HSE06 run on Mg2PtAg2Pd (Pm) (remark: doubtful: it includes the strain energy of another functional's geometry) finished: energy of mixing from Mg2PtPd3 and Mg2PtAg3 in the Cmmm structure = -21.52 meV/atom